Computed values

HfO₂(-111) (monoclinic, clean surface), one impact of a neutral 50 eV Ar atom, incident along the normal, on a line that passes 0.83 Å from O 1.0 Å below the top and 1.46 Å from Hf 1.5 Å below the top, slab at 0 K / r2SCAN molecular dynamics (remark: not checked against measurements; one trajectory, not a mean) / reflected Ar kinetic energy 3.86 eV / kinetic energy of reflected argon normalised to its impact energy (E/E0) 7.7 % / final polar angle of the scattered Ar atom relative to the surface normal 20 ° / angular deflection of the scattered argon from its initial direction 160 °
(0001) surface of graphite, one impact of a neutral 5 eV Ar atom, incident at 60° from the normal, on a line that passes 1.79 Å from C at the top and 1.37 Å from C at the top, slab at 0 K / r2SCAN molecular dynamics (remark: not checked against measurements; the total energy wasn't well conserved; the error in the total energy is over a tenth of the energy lost; one trajectory, not a mean) / reflected Ar kinetic energy 3.81 eV / kinetic energy of reflected argon normalised to its impact energy (E/E0) 76.2 %
bare Si(100), with buckled dimers (p(2×2)), one impact of a neutral 50 eV Ar atom, incident at 55° from the normal, on a line that passes 0.80 Å from Si at the top and 1.31 Å from Si 1.4 Å below the top, slab at 0 K / r2SCAN molecular dynamics (remark: not checked against measurements; one trajectory, not a mean) / reflected Ar kinetic energy 21.93 eV / kinetic energy of reflected argon normalised to its impact energy (E/E0) 43.9 % / final polar angle of the scattered Ar atom relative to the surface normal 62 ° / angular deflection of the scattered argon from its initial direction 67 °